r2SCAN+rVV10 run on 8-formula-unit CaTiO₃ perovskite supercell with 1 Y substituted for Ca and 1 Al for Ti, one quasi-random structure, cell and atomic positions fully optimized (remark: not checked against measurements) finished: energy relative to 0.875 perovskite CaTiO3 + 0.125 perovskite YAlO3 = 24.7 meV per formula unit